Q: What does DFT-r2SCAN give for Ru4O9 (C2/c)?
A: The volume is 10.5 Å³ per atom.